Crystal & Symmetry & Case & Method & Remark & Result & experiment \\
\hline
Mn$_2$Pd$_4$InSn & R$\bar{3}$m & neutral tin-on-manganese antisite, 32-atom cell & SCAN+rVV10 & - & near-Fermi-level density of states (DOS, window half-width ≈ 0.4 eV) 0.359 states/eV per atom; spin polarisation in the vicinity of the Fermi level -18.02 %; total spin magnetic moment of the cell 30.03 Bohr magnetons; max. atomic spin moment m$_s$ 4.132 Bohr magnetons & - \\
Ba$_2$PdCuP$_2$ (11$\bar{2}$0) surface & P$\bar{6}$m2 & 4.2 Å film & DFT (r2SCAN) & - & average distance from each atom to its closest neighbor 2.511 Å; film thickness t from the outermost nuclear positions 2.401 Å; shortest interatomic distance 2.175 Å & - \\
SnZnGe$_2$O$_6$ (001) surface & C2/c & 10.6 Å film & MACE-MPA-0 (machine-learned potential) & - & specific surface energy 0.5 J/m² & - \\
SrMg$_2$Zn$_2$O$_5$ & C2/m & - & DFT (PBEsol) & - & conduction-band effective mass 0.29 m_0 & - \\
Zr$_8$NbMoGa$_6$ & I$\bar{4}$2m & - & DFT (PBEsol) & - & near-Fermi-level density of states (DOS, window half-width ≈ 0.4 eV) 0.930 states/eV per atom; Hill shear modulus 53.58 GPa; VRH-averaged elastic modulus E 141.7 GPa; maximum zone-centre phonon frequency ω$_{max}$ of the modelled cell 242.3 cm⁻¹; enthalpy of mixing ΔH$_{mix}$ from the I4/mcm end members Zr$_4$NbGa$_3$ and Zr$_4$MoGa$_3$ -2.977 meV per atom; VRH Poisson's ratio 0.322 & - \\
Ba$_2$PI & R$\bar{3}$m & - & DFT (r2SCAN) & - & cell parameter a 4.757 Å; c-axis length 24.98 Å & a = 4.68, c = 24.69 Å (anti-α-NaFeO2 type) \\
FePt2 & I41/amd & (001) surface, 17.2 Å film & DFT-LDA & - & near-Fermi-level density of states (DOS, window half-width ≈ 0.2 eV) 0.922 states/eV per atom; spin polarisation in the vicinity of the Fermi level -32.83 %; max. atomic spin moment m$_s$ 3.254 Bohr magnetons & - \\
Pt$_2$NiAl$_3$ & P$\bar{4}$m2 & - & DFT (r2SCAN) & - & near-Fermi-level density of states (DOS, window half-width ≈ 0.4 eV) 0.472 states/eV per atom & - \\
Fe$_2$Pt$_4$Ni$_3$ & C2/m & neutral vacant nickel site (next to 4 Fe and 8 Pt), 36-atom cell & DFT (r2SCAN) & - & average outward displacement of the defect's nearest neighbors -0.021 Å; maximum displacement of a host atom from its unrelaxed position 0.048 Å & - \\
CaPdCuGa (11$\bar{2}$0) surface & R3m & 12.8 Å film & r2SCAN+SOC & - & near-Fermi-level density of states (DOS, window half-width ≈ 0.2 eV) 0.499 states/eV per atom & - \\
UAu2 & P6/mmm & (10-10) surface, 8.3 Å film & DFT (PBEsol) & not the ground state & WF 4.8 eV & - \\
Ag2CdSiS2Se2 & Fmm2 & (110) surface, 14.1 Å film & r2SCAN+rVV10 & - & valence band maximum below the vacuum level 6.1 eV & - \\